{"formula": "hexagonal delafossite copper scandium oxide", "xc": "r²SCAN", "static dielectric constant": 12}
{"formula": "BaNb2O6 (barium metaniobate)", "sg": "No. 12", "xc": "r2SCAN+rVV10", "formation enthalpy [eV/atom]": -3.1}